{"compound": "BiSb2Te4", "space_group": "R-3m", "method": "DFT (LDA)", "softest optical mode frequency at q = 0 (negative if unstable) [cm⁻¹]": 48.67}
{"compound": "Ti5Sb3", "space_group": "I4/mcm", "method": "DFT-PBEsol", "softest optical mode frequency at q = 0 (negative if unstable) [cm⁻¹]": -34.71}
{"compound": "ScZr4In5", "space_group": "P4/mmm, no. 123", "method": "PET-OMat-S (machine-learned potential)", "softest optical mode frequency at q = 0 (negative if unstable) [cm⁻¹]": 42.85}
{"compound": "Y6RuGa2", "space_group": "P-62m, no. 189", "method": "DFT-PBEsol", "softest optical mode frequency at q = 0 (negative if unstable) [cm⁻¹]": 66.26}
{"compound": "Cd3ZnS3Te", "space_group": "P3m1", "method": "DFT-PBEsol", "softest optical mode frequency at q = 0 (negative if unstable) [cm⁻¹]": 23.33}
{"compound": "BaMgAg2In", "space_group": "I-4m2, no. 119", "method": "PET-MAD-S 1.6 (machine-learned potential)", "softest optical mode frequency at q = 0 (negative if unstable) [cm⁻¹]": 71.89}
{"compound": "CaLaCo4As4", "space_group": "P4/mmm, no. 123", "method": "DFT-r2SCAN", "remark": "doubtful", "softest optical mode frequency at q = 0 (negative if unstable) [cm⁻¹]": 71.38}
{"compound": "Zr4TiN5", "space_group": "I4/m, no. 87", "method": "DFT-PBEsol", "softest optical mode frequency at q = 0 (negative if unstable) [cm⁻¹]": 155.8}
{"compound": "Mg2CdZn2Te5", "space_group": "I-4m2", "method": "DFT-PBEsol", "softest optical mode frequency at q = 0 (negative if unstable) [cm⁻¹]": 32.76}
{"compound": "LaAg2Al2", "space_group": "P4/nmm, no. 129", "method": "PET-MAD-S 1.6 (machine-learned potential)", "softest optical mode frequency at q = 0 (negative if unstable) [cm⁻¹]": 65.00}
{"compound": "FeSeS", "space_group": "P21/c", "method": "PET-OMat-S (machine-learned potential)", "softest optical mode frequency at q = 0 (negative if unstable) [cm⁻¹]": 140.2}
{"compound": "Sc5ZrAu4", "space_group": "P4/mmm", "method": "DFT-PBEsol", "softest optical mode frequency at q = 0 (negative if unstable) [cm⁻¹]": 41.91}
{"compound": "La3CSb", "space_group": "P63/mmc, no. 194", "method": "DFT-PBEsol", "softest optical mode frequency at q = 0 (negative if unstable) [cm⁻¹]": 62.44}
{"compound": "Pt2Cu13", "space_group": "P-1, no. 2", "method": "DFT-PBEsol", "softest optical mode frequency at q = 0 (negative if unstable) [cm⁻¹]": 94.00}
{"compound": "Ba3Pd4Zn4", "space_group": "I-43m", "method": "MACE-MPA-0 (machine-learned potential)", "softest optical mode frequency at q = 0 (negative if unstable) [cm⁻¹]": 42.33}
{"compound": "Pd4BiAs3", "space_group": "Imm2, no. 44", "method": "PET-MAD-S 1.6 (machine-learned potential)", "softest optical mode frequency at q = 0 (negative if unstable) [cm⁻¹]": 57.94}
{"compound": "TiRh5Zn2", "space_group": "I4/mmm, no. 139", "method": "MACE-MPA-0 (machine-learned potential)", "softest optical mode frequency at q = 0 (negative if unstable) [cm⁻¹]": 111.6}
{"compound": "Mn5Ir", "space_group": "P-62m, no. 189", "method": "DFT-PBEsol", "softest optical mode frequency at q = 0 (negative if unstable) [cm⁻¹]": 173.6}
{"compound": "Pd2CuIn", "space_group": "I4/mmm, no. 139", "method": "DFT-PBEsol", "softest optical mode frequency at q = 0 (negative if unstable) [cm⁻¹]": 124.0}
{"compound": "Pb4SnSe2Te3", "space_group": "C2/m, no. 12", "method": "DFT-PBEsol", "remark": "doubtful: it relaxed to a cell whose proportions differ from the given one's by over 8%", "softest optical mode frequency at q = 0 (negative if unstable) [cm⁻¹]": 25.25}
{"compound": "K2Pb2AsSb", "space_group": "P3m1, no. 156", "method": "DFT-PBEsol", "softest optical mode frequency at q = 0 (negative if unstable) [cm⁻¹]": 27.81}
{"compound": "LaLuO3", "space_group": "P63/mmc, no. 194", "method": "DFT-PBEsol", "softest optical mode frequency at q = 0 (negative if unstable) [cm⁻¹]": 57.82, "mean electronic dielectric constant ε∞": 4.284, "directionally averaged long-wavelength refractive index": 2.070, "extraordinary minus ordinary refractive index": -0.036}
{"compound": "KNa2CrO4", "space_group": "I-42m, no. 121", "method": "DFT-PBEsol", "softest optical mode frequency at q = 0 (negative if unstable) [cm⁻¹]": 108.9}
{"compound": "Hf3Ti2C5", "space_group": "Immm, no. 71", "method": "DFT-PBEsol", "softest optical mode frequency at q = 0 (negative if unstable) [cm⁻¹]": 133.3}
{"compound": "Co5Cu2", "space_group": "Immm, no. 71", "method": "SevenNet-0 (machine-learned potential)", "softest optical mode frequency at q = 0 (negative if unstable) [cm⁻¹]": 63.00}
{"compound": "Zr2TiVC4", "space_group": "R3m, no. 160", "method": "PET-MAD-S 1.6 (machine-learned potential)", "softest optical mode frequency at q = 0 (negative if unstable) [cm⁻¹]": 132.5}
{"compound": "Li2AcBS4", "space_group": "I-42m, no. 121", "method": "PET-MAD-S 1.6 (machine-learned potential)", "softest optical mode frequency at q = 0 (negative if unstable) [cm⁻¹]": 110.0}
{"compound": "Ni2Zr3Ge4", "space_group": "C2/m, no. 12", "method": "PET-OMat-S (machine-learned potential)", "softest optical mode frequency at q = 0 (negative if unstable) [cm⁻¹]": 90.82}
{"compound": "Zr6CN2", "space_group": "P-31m", "method": "MACE-MPA-0 (machine-learned potential)", "softest optical mode frequency at q = 0 (negative if unstable) [cm⁻¹]": 124.2}
{"compound": "ScMn4P2", "space_group": "P42/mnm, no. 136", "method": "SevenNet-l3i5 (machine-learned potential)", "softest optical mode frequency at q = 0 (negative if unstable) [cm⁻¹]": 136.1}
{"compound": "Y2CuAl3", "space_group": "Cm, no. 8", "method": "DFT-PBEsol", "softest optical mode frequency at q = 0 (negative if unstable) [cm⁻¹]": 86.90}
{"compound": "ScCo4Sn2Ge4", "space_group": "I-42m, no. 121", "method": "PET-OMat-S (machine-learned potential)", "softest optical mode frequency at q = 0 (negative if unstable) [cm⁻¹]": 55.83}